First-principles data

When NaCu4S4 [No. 164] (r2SCAN structure) is calculated with PBEsol + Boltzmann transport with a constant mean free path (remark: the same calculation in r2SCAN missed its lab check; so anisotropic that a polycrystal's value can lie far from the mean; numerically unsure, as it hardly conducts in one direction), the apparent carrier density 1/(e·abs(⟨R_H⟩)) at 295 K is 0.784 ×10²² cm⁻³.
When the reaction OH* + PhSH → SPh* + H2O (PhSH = benzenethiol) on methyl-functionalized amorphous SiO2 (model of SiOCH) with 2.8 Si-CH3/nm² and 1.4 OH/nm² (1.45 nm² cell) is calculated with ωB97M-V//r²SCAN+rVV10 (remark: r2SCAN+rVV10 missed its lab check on barriers; one patch of a glass that a learned potential made; the slab may have a lower form), the activation barrier relative to the adsorbed state is 1.97 eV and the transition-state energy relative to the separated reactants is 1.09 eV.